DFT results

Q: What does rVV10 give for a two-dimensional (2D) nanosheet of Sb2S3 (P21/m, No. 11) (layer count 2)?
A: The EA is 4.4 eV.

Task: estimate the DFT (LDA) result for a two-dimensional (2D) nanosheet of ordered ZrS1.5Se0.5 (Pmn21, No. 31) (1L).
Answer: EA 5.5 eV

Q: What does DFT (LDA) give for the K2HgSeTe(010) surface (P21/m, No. 11) (slab thickness = 9.1 Å)?
A: The EA is 3.0 eV.

Task: estimate the DFT-HSE06 result for the ordered Sn0.5Ge0.5Te(100) surface (Fdd2, No. 43) (slab thickness = 19.4 Å).
Answer: EA 4.1 eV

Q: What does DFT-PBEsol give for the Rb2HOBr(100) surface (P21/m, No. 11) (slab thickness = 13.1 Å)?
A: The EA is 1.1 eV.

Task: estimate the HSEsol result for the Ga5PAs2Sb2(100) surface (I-4m2, No. 119) (slab thickness = 8.2 Å).
Answer: EA 3.9 eV

Task: estimate the vdW-DF-cx result for the double perovskite Ca2NiWO6(010) surface (slab thickness = 11.0 Å).
Answer: EA 4.5 eV

Q: What does DFT-HSE06 give for the KLi2AsBr6(11-20) surface (R-3, No. 148) (slab thickness = 10.0 Å)?
A: The EA is 3.8 eV.

Task: estimate the HSE12 result for the (100) surface of MgHg2SSe2 (Cmc21) (12.7 Å film).
Answer: EA 4.3 eV

Task: estimate the DFT-PBEsol result for the (010) surface of TlNi3O6 (C2/m) (8.4 Å film).
Answer: EA 5.5 eV

Task: estimate the DFT-HSE06 result for the CaCu2GeS4(100) surface (I-42m, No. 121) (slab thickness = 11.6 Å).
Answer: EA 3.4 eV

Task: estimate the DFT-PBEsol result for the Sr2MnO3F(100) surface (P4/nmm, No. 129) (slab thickness = 7.6 Å) (remark: not the ground state).
Answer: EA 3.3 eV

Q: What does DFT-r2SCAN give for the (100) surface of TlNbOF4 (C2) (13.9 Å film)?
A: The EA is 4.1 eV.

Task: estimate the DFT-HSE06 result for the InGa3AlP5(010) surface (Cm, No. 8) (slab thickness = 3.9 Å).
Answer: EA 3.5 eV

Task: estimate the DFT-HSE06 result for the BaZnSn(11-20) surface (P63/mmc, No. 194) (slab thickness = 4.6 Å) (remark: doubtful: this k-mesh is coarse for a metal).
Answer: EA 2.4 eV

Q: What does DFT (LDA) give for Pb substituting for Sn (next to 4 S and 2 Se) in a sheet of HfSn2S3Se3 (25% Pb)?
A: The EA is 6.1 eV.

Task: estimate the r2SCAN+SOC result for the BaAg2Bi2(100) surface (P4/nmm, No. 129) (slab thickness = 4.9 Å).
Answer: EA 3.3 eV

Task: estimate the DFT-r2SCAN result for a two-dimensional (2D) nanosheet of Zr6PS9Te2 (intermediate pair).
Answer: EA 4.9 eV

Q: What does DFT-HSE06 give for the Cs3ReO4(100) surface (I-42m, No. 121) (slab thickness = 6.7 Å)?
A: The EA is 1.2 eV.

Task: estimate the r2SCAN+rVV10 result for the Cu2GeS3(110) surface (Cmc21, No. 36) (slab thickness = 11.1 Å).
Answer: EA 4.2 eV

Q: What does DFT-HSE06 give for the RbNa2NiO2(100) surface (I4/mmm, No. 139) (slab thickness = 6.9 Å)?
A: The EA is 1.6 eV.

Task: estimate the r2SCAN+rVV10 result for a sheet of MnPdO4.
Answer: EA 6.6 eV

Task: estimate the rVV10 result for a two-dimensional (2D) nanosheet of ordered Zr0.75Ti0.25S2 (R-3m, No. 166) (1L).
Answer: EA 5.7 eV

Q: What does HLE16 give for a (001) thin film of CaSn2Te3 (slab thickness ca. 13 Å, Miller indices {110} in the underlying cubic lattice, Se substitution at the outermost Te positions)?
A: The EA is 4.8 eV.